Formula	Case	Theory	Remark	Result
a-SiO2 (4.1 F/nm²)	etch step (*O)2SiF2 + CF3(g) → (*O)SiF2• + *OCF3 (CF3• breaking the Si-O back bond, from the O side), initial bonds (Å) of one Si at the site: F 1.56, F 1.58, O 1.60, O 1.61, bond broken: 1.61 Å, cell area: 1.45 nm²	HSE06-D3(BJ)//r2SCAN+rVV10 with a ωB97M-V cluster correction	r2SCAN+rVV10 missed its lab check on barriers; a lower path may exist; one patch of a glass that a learned potential made; one site of one small amorphous model; semilocal DFT tends to lower or remove radicals' barriers; the surface is metastable, as it has a lower form	activation barrier (from the adsorbed state) 2.73 eV; transition-state energy (relative to the separated reactants) 2.52 eV; reverse barrier 0.65 eV; overall barrier (largest rise from any state to a later one) 2.73 eV
non-crystalline Si3N4 with surface concentrations [NH2] = 4.3 nm⁻² and [NH] = 4.3 nm⁻²	etch step (*N)3SiF + HF(g) → (*N)2SiF2 + *NH (HF breaking the Si-N back bond, with a neighbouring group of the surface as the proton's relay), central Si with r(Si–F) = 1.60 Å and r(Si–N) = 1.73, 1.76, 1.78 Å before reaction, scissile bond 1.78 Å, A_cell = 1.16 nm²	RPBE//r2SCAN+rVV10	r2SCAN+rVV10 missed its lab check on barriers; a higher saddle may lie on the way; its edge-sharing tetrahedra may be unusually reactive; one patch of a glass that a learned potential made; one site of one small amorphous model; the surface is metastable, as it has a lower form	activation barrier (from the adsorbed state) 1.60 eV; transition-state energy (relative to the separated reactants) 1.12 eV; reverse barrier 2.69 eV
Ge(111) surface with each topmost Ge atom bonded to one H atom	etch step (*Ge)2GeF2 + HF(g) + HF(g) → (*Ge)GeF3 + *GeH + HF(g) (HF breaking the Ge-Ge back bond, with a second HF as the proton's relay; once the site has reacted with 1 HF), in-plane cell area of 1.25 nm²	HSE06-D3(BJ)//r2SCAN+rVV10	r2SCAN+rVV10 missed its lab check on barriers; a lower path may exist	activation barrier (from the adsorbed state) 2.67 eV; transition-state energy (relative to the separated reactants) 1.81 eV; reverse barrier (from the adsorbed products) 2.05 eV
dimer-reconstructed Si(100)-(2×1) surface with each dimer atom capped by one H	etch step (*Si)2(*SiH)SiH + H2O(g) + H2O(g) → (*Si)2SiH(OH) + *SiH2 + H2O(g) (H2O breaking the Si-Si dimer bond, with a second H2O as the proton's relay), cell area 1.18 nm²	rev-vdW-DF2//r2SCAN+rVV10	r2SCAN+rVV10 missed its lab check on barriers	activation barrier (from the adsorbed state) 1.16 eV; overall barrier (largest rise from any state to a later one, desorption included) 1.16 eV